Calculated properties

r2SCAN meta-GGA gives orthorhombic copper sesquioxide (Cu$_{2}$O$_{3}$) (space group Cmmm) an rms atomic displacement of copper per Cartesian direction at 0 K of 0.038 Å and an rms atomic displacement of oxygen per Cartesian direction at 0 K of 0.056 Å.
r2SCAN with spin–orbit coupling predicts that hole carriers in orthorhombic AlGaCa$_{2}$O$_{5}$ (space group Ima2) has a thermoelectric power (TEP) at 900 K with doping of 1e+18 per cubic centimetre of 695 uV/K, a thermoelectric power (TEP) at 900 K with doping of 1e+19 per cubic centimetre of 497 uV/K, a thermoelectric power (TEP) at 900 K with doping of 1e+20 per cubic centimetre of 299 uV/K and a thermoelectric power (TEP) at 900 K with doping of 1e+21 per cubic centimetre of 115 uV/K.
r2SCAN+rVV10 predicts that tetragonal silicon(IV) selenide (SiSe$_{2}$) (space group I$\bar{4}$2d) (T/K = 300) has a κ$_{L}$ ∥ a (within one 100 nm grain) of 4.4 W m-1 K-1, a grain-interior phonon thermal conductivity parallel to b at 100 nm grain size of 4.4 W m-1 K-1 and a phonon thermal conductivity in the c direction inside one 100 nm grain of 4.9 W m-1 K-1.
r2SCAN+rVV10 predicts that rhombohedral Ho$_{2}$Cs$_{3}$Br$_{9}$ (space group R$\bar{3}$c) has an rms atomic displacement of cesium per Cartesian direction at 298 K of 0.183 Å, an rms atomic displacement of holmium per Cartesian direction at 298 K of 0.135 Å and an rms atomic displacement of bromine per Cartesian direction at 298 K of 0.170 Å.